{"formula": "Mo(110) surface reaction step N(CH3)2(s) + NH3(s) → HN(CH3)2(s) + NH2(s), with (s) denoting an adsorbed surface species", "xc": "harmonic transition-state theory on RPBE//rev-vdW-DF2", "log10 of the forward rate constant in s⁻¹ (200 °C, per site at unit coverages)": 5.7, "log10 of the forward rate constant in s⁻¹ (300 °C, per site at unit coverages)": 6.8, "log10 of the forward rate constant in s⁻¹ (400 °C, per site at unit coverages)": 7.7, "log10 of the backward rate constant in s⁻¹ (300 °C, per site at unit coverages)": 6.3}
{"formula": "breakdown of BHN(CH3)2 already adsorbed on tungsten (110) into N(CH3)2* and BH*", "xc": "harmonic transition-state theory on optB88-vdW//rev-vdW-DF2", "remark": "the same calculation in rev-vdW-DF2 missed its lab check on barriers", "log10 of the forward rate constant in s⁻¹ (200 °C)": 0.6, "log10 of the forward rate constant in s⁻¹ (300 °C)": 2.7, "log10 of the forward rate constant in s⁻¹ (400 °C)": 4.3, "log10 of the backward rate constant in s⁻¹ (300 °C, per site at unit coverages)": 4.6}
{"formula": "*CH2NH → *CH2N + *H on the N/Ti-terminated TiN(100) facet", "xc": "harmonic transition-state theory on r2SCAN+rVV10//rev-vdW-DF2", "remark": "the same calculation in rev-vdW-DF2 missed its lab check on barriers", "log10 of the forward rate constant in s⁻¹ (200 °C)": 2.5, "log10 of the forward rate constant in s⁻¹ (300 °C)": 4.3, "log10 of the forward rate constant in s⁻¹ (400 °C)": 5.6, "log10 of the backward rate constant in s⁻¹ (300 °C, per site at unit coverages)": 6.7, "log10 of the reaction probability per collision from the gas (300 °C)": -2.6}
{"formula": "surface step RhCl(CO)2* + Si* → Rh(CO)2* + SiCl* on the (111) face of rhodium", "xc": "harmonic transition-state theory on r2SCAN+rVV10//rev-vdW-DF2", "remark": "the same calculation in rev-vdW-DF2 missed its lab check on barriers; the slab's lower magnetic state isn't used", "log10 of the forward rate constant in s⁻¹ (200 °C, per site at unit coverages)": 6.6, "log10 of the forward rate constant in s⁻¹ (300 °C, per site at unit coverages)": 7.6, "log10 of the forward rate constant in s⁻¹ (400 °C, per site at unit coverages)": 8.4, "log10 of the backward rate constant in s⁻¹ (300 °C, per site at unit coverages)": 5.1}
{"formula": "surface reaction SiH3N(C(CH3)(NCH(CH3)2))(CH(CH3)2)(ads) → iPr-amd(ads) + SiH3(ads) on the Ni/Si termination of NiSi(111)", "case": "iPr-amd: N,N'-diisopropylacetamidinate", "xc": "harmonic transition-state theory on RPBE//rev-vdW-DF2", "remark": "the reactant is unbound in this method, so this means little", "log10 of the forward rate constant in s⁻¹ (200 °C)": 4.4, "log10 of the forward rate constant in s⁻¹ (300 °C)": 5.8, "log10 of the forward rate constant in s⁻¹ (400 °C)": 6.8}
{"formula": "the reaction acac* + NH3* → Hacac* + NH2* on Ru(0001)", "case": "Hacac: acetylacetone (enol), acac: acetylacetonate", "xc": "harmonic transition-state theory on RPBE//rev-vdW-DF2", "remark": "a lower minimum lies just before the saddle", "log10 of the forward rate constant in s⁻¹ (200 °C, per site at unit coverages)": 0.6, "log10 of the forward rate constant in s⁻¹ (300 °C, per site at unit coverages)": 2.6, "log10 of the forward rate constant in s⁻¹ (400 °C, per site at unit coverages)": 4.0}
{"formula": "MoBr4* + SiI3* → MoBr3* + SiBrI3* step on the (110) surface of Mo3Si with Si termination", "xc": "harmonic transition-state theory on RPBE//rev-vdW-DF2", "log10 of the forward rate constant in s⁻¹ (200 °C, per site at unit coverages)": 0.7, "log10 of the forward rate constant in s⁻¹ (300 °C, per site at unit coverages)": 2.8, "log10 of the forward rate constant in s⁻¹ (400 °C, per site at unit coverages)": 4.3, "log10 of the backward rate constant in s⁻¹ (300 °C, per site at unit coverages)": 2.2}
{"formula": "CH3CH(CH3)NC(CH2)NCH(CH3)CH3(ads) → CH3CH(CH3)NCCH2(ads) + CH3CH(CH3)N(ads) on CoSi2(111) with Si termination", "xc": "harmonic transition-state theory on rev-vdW-DF2", "remark": "this method missed its lab check on barriers", "log10 of the forward rate constant in s⁻¹ (200 °C)": 4.7, "log10 of the forward rate constant in s⁻¹ (300 °C)": 6.3, "log10 of the forward rate constant in s⁻¹ (400 °C)": 7.5, "log10 of the backward rate constant in s⁻¹ (300 °C, per site at unit coverages)": 4.0}
{"formula": "the reaction W(OH)F4* → WF4* + OH* on Si-terminated tetragonal WSi2(112)", "xc": "harmonic transition-state theory on RPBE//rev-vdW-DF2", "log10 of the forward rate constant in s⁻¹ (200 °C)": 12.3, "log10 of the forward rate constant in s⁻¹ (300 °C)": 12.5, "log10 of the forward rate constant in s⁻¹ (400 °C)": 12.6, "log10 of the backward rate constant in s⁻¹ (300 °C, per site at unit coverages)": 6.6}
{"formula": "the reaction SiF* + H* → HF* + Si* on Mo/Si-terminated tetragonal MoSi2(110)", "xc": "harmonic transition-state theory on r2SCAN+rVV10//rev-vdW-DF2", "remark": "the same calculation in rev-vdW-DF2 missed its lab check on barriers; a lower path, on which other bonds change too, may exist", "log10 of the forward rate constant in s⁻¹ (200 °C, per site at unit coverages)": -10.3, "log10 of the forward rate constant in s⁻¹ (300 °C, per site at unit coverages)": -6.3, "log10 of the forward rate constant in s⁻¹ (400 °C, per site at unit coverages)": -3.4, "log10 of the backward rate constant in s⁻¹ (300 °C, per site at unit coverages)": 3.7}
{"formula": "splitting of CCCCC* into CCCC* and C* on Al-terminated θ-CuAl2(001)", "xc": "harmonic transition-state theory on r2SCAN+rVV10//rev-vdW-DF2", "remark": "the same calculation in rev-vdW-DF2 missed its lab check on barriers; the surface itself rearranges", "log10 of the forward rate constant in s⁻¹ (200 °C)": -9.3, "log10 of the forward rate constant in s⁻¹ (300 °C)": -5.4, "log10 of the forward rate constant in s⁻¹ (400 °C)": -2.7, "log10 of the backward rate constant in s⁻¹ (300 °C, per site at unit coverages)": 0.3}
{"formula": "TiF2* dissociation to TiF* and F* on C54-phase TiSi2(131) with mixed Si/Ti termination (indexed with a < b < c)", "xc": "harmonic transition-state theory on rev-vdW-DF2", "remark": "this method missed its lab check on barriers; the saddle has no imaginary mode on a rigid slab; the surface itself rearranges", "log10 of the forward rate constant in s⁻¹ (200 °C)": 0.2, "log10 of the forward rate constant in s⁻¹ (300 °C)": 2.4, "log10 of the forward rate constant in s⁻¹ (400 °C)": 3.9, "log10 of the backward rate constant in s⁻¹ (300 °C, per site at unit coverages)": 10.2}
{"formula": "CH3OH(ads) → CH3(ads) + OH(ads) on Al3Ti(110) with Al termination", "xc": "harmonic transition-state theory on RPBE//rev-vdW-DF2", "log10 of the forward rate constant in s⁻¹ (200 °C)": 2.3, "log10 of the forward rate constant in s⁻¹ (300 °C)": 4.3, "log10 of the forward rate constant in s⁻¹ (400 °C)": 5.7, "log10 of the backward rate constant in s⁻¹ (300 °C, per site at unit coverages)": -7.6, "log10 of the reaction probability per collision from the gas (300 °C)": -10.0}
{"formula": "detachment of the N,N'-dimethylacetamidinate ligand from Al(Me-amd)Cl* to form AlCl* + Me-amd* on IrAl(110) with a mixed Al–Ir top layer", "case": "Me-amd: N,N'-dimethylacetamidinate", "xc": "harmonic transition-state theory on optB88-vdW//rev-vdW-DF2", "remark": "the same calculation in rev-vdW-DF2 missed its lab check on barriers", "log10 of the forward rate constant in s⁻¹ (200 °C)": 9.4, "log10 of the forward rate constant in s⁻¹ (300 °C)": 10.0, "log10 of the forward rate constant in s⁻¹ (400 °C)": 10.5, "log10 of the backward rate constant in s⁻¹ (300 °C, per site at unit coverages)": 11.4}
{"formula": "AlCl* and N(CH3)2* formation from Al(N(CH3)2)Cl* on the Al3Sc(111) surface terminated by aluminum and scandium", "xc": "harmonic transition-state theory on RPBE//rev-vdW-DF2", "log10 of the forward rate constant in s⁻¹ (200 °C)": 7.5, "log10 of the forward rate constant in s⁻¹ (300 °C)": 8.5, "log10 of the forward rate constant in s⁻¹ (400 °C)": 9.2, "log10 of the backward rate constant in s⁻¹ (300 °C, per site at unit coverages)": 10.9}
{"formula": "dissociation of adsorbed Ta(CH3)3(NH3)Cl2 to adsorbed Ta(CH3)3Cl2 and NH3 on N-terminated ε-TaN(10-11)", "xc": "harmonic transition-state theory on r2SCAN+rVV10//rev-vdW-DF2", "remark": "the same calculation in rev-vdW-DF2 missed its lab check on barriers; the barrier may be far too high, as the path may not begin at the reactant's lowest pose", "log10 of the forward rate constant in s⁻¹ (200 °C)": 4.0, "log10 of the forward rate constant in s⁻¹ (300 °C)": 5.8, "log10 of the forward rate constant in s⁻¹ (400 °C)": 7.0, "log10 of the backward rate constant in s⁻¹ (300 °C, per site at unit coverages)": -5.9}
{"formula": "CH3C(CH3)NCCH(a) → CH3C(CH3)N(a) + CHC(a), CoSi(100), Co/Si termination", "xc": "harmonic transition-state theory on rev-vdW-DF2", "remark": "this method missed its lab check on barriers; the barrier may be too low, as DFT didn't follow the whole path", "log10 of the forward rate constant in s⁻¹ (200 °C)": 5.5, "log10 of the forward rate constant in s⁻¹ (300 °C)": 6.7, "log10 of the forward rate constant in s⁻¹ (400 °C)": 7.6, "log10 of the backward rate constant in s⁻¹ (300 °C, per site at unit coverages)": 2.7, "log10 of the reaction probability per collision from the gas (300 °C)": 0.0}
{"formula": "the reaction HI* + O* → OH* + I* on Co(0001)", "xc": "harmonic transition-state theory on rev-vdW-DF2", "remark": "this method missed its lab check on barriers; no saddle, as the path falls straight to the products", "log10 of the forward rate constant in s⁻¹ (200 °C, per site at unit coverages)": 12.6, "log10 of the forward rate constant in s⁻¹ (300 °C, per site at unit coverages)": 12.6, "log10 of the forward rate constant in s⁻¹ (400 °C, per site at unit coverages)": 12.6, "log10 of the backward rate constant in s⁻¹ (300 °C, per site at unit coverages)": -1.6}
{"formula": "the reaction CH2CHC* → CHCHC* + H* on Si-terminated PtSi(011) (axes b < a < c)", "xc": "harmonic transition-state theory on r2SCAN+rVV10//rev-vdW-DF2", "remark": "the same calculation in rev-vdW-DF2 missed its lab check on barriers", "log10 of the forward rate constant in s⁻¹ (200 °C)": -2.1, "log10 of the forward rate constant in s⁻¹ (300 °C)": 0.5, "log10 of the forward rate constant in s⁻¹ (400 °C)": 2.4, "log10 of the backward rate constant in s⁻¹ (300 °C, per site at unit coverages)": 4.5}
{"formula": "reaction Ta(Cp)* + H* → Ta* + CpH* on Al-terminated Al3Ta(110)", "xc": "harmonic transition-state theory on optB88-vdW//rev-vdW-DF2", "remark": "the same calculation in rev-vdW-DF2 missed its lab check on barriers; only an estimate, as no saddle converged", "log10 of the forward rate constant in s⁻¹ (200 °C, per site at unit coverages)": -16.0, "log10 of the forward rate constant in s⁻¹ (300 °C, per site at unit coverages)": -10.6, "log10 of the forward rate constant in s⁻¹ (400 °C, per site at unit coverages)": -6.9, "log10 of the backward rate constant in s⁻¹ (300 °C, per site at unit coverages)": 9.2}
{"formula": "*C2H4 → *CH2CH + *H over Ir(211)", "xc": "harmonic transition-state theory on r2SCAN+rVV10//rev-vdW-DF2", "remark": "the same calculation in rev-vdW-DF2 missed its lab check on barriers", "log10 of the forward rate constant in s⁻¹ (200 °C)": 11.7, "log10 of the forward rate constant in s⁻¹ (300 °C)": 11.9, "log10 of the forward rate constant in s⁻¹ (400 °C)": 12.0, "log10 of the backward rate constant in s⁻¹ (300 °C, per site at unit coverages)": 6.8, "log10 of the reaction probability per collision from the gas (300 °C)": 0.0}
{"formula": "surface reaction HI* + O* → OH* + I* on the Si-terminated NiSi2(111) surface", "xc": "harmonic transition-state theory on r2SCAN+rVV10//rev-vdW-DF2", "remark": "the same calculation in rev-vdW-DF2 missed its lab check on barriers; the path may rise further; only an estimate, as no saddle converged", "log10 of the forward rate constant in s⁻¹ (200 °C, per site at unit coverages)": 11.7, "log10 of the forward rate constant in s⁻¹ (300 °C, per site at unit coverages)": 11.8, "log10 of the forward rate constant in s⁻¹ (400 °C, per site at unit coverages)": 11.9, "log10 of the backward rate constant in s⁻¹ (300 °C, per site at unit coverages)": -8.5}
{"formula": "Ti(C2H5)I3_ad → Ti(C2H4)I3_ad + H_ad on Al-terminated γ-TiAl (110)", "xc": "harmonic transition-state theory on r2SCAN+rVV10//rev-vdW-DF2", "remark": "the same calculation in rev-vdW-DF2 missed its lab check on barriers; the energy of spin polarization is rev-vdW-DF2's; the slab's lower magnetic state isn't used; further bonds break past the saddle", "log10 of the forward rate constant in s⁻¹ (200 °C)": 4.0, "log10 of the forward rate constant in s⁻¹ (300 °C)": 5.6, "log10 of the forward rate constant in s⁻¹ (400 °C)": 6.7, "log10 of the backward rate constant in s⁻¹ (300 °C, per site at unit coverages)": 5.3}
{"formula": "dissociation of cyclo[CH(SiH2)CHCHCHCH]* into cyclo[CH(SiH)CHCHCHCH]* and H* on the Si-terminated IrSi(011) surface (axes b < a < c)", "xc": "harmonic transition-state theory on rev-vdW-DF2", "remark": "this method missed its lab check on barriers", "log10 of the forward rate constant in s⁻¹ (200 °C)": 11.3, "log10 of the forward rate constant in s⁻¹ (300 °C)": 11.7, "log10 of the forward rate constant in s⁻¹ (400 °C)": 12.0, "log10 of the backward rate constant in s⁻¹ (300 °C, per site at unit coverages)": 10.9}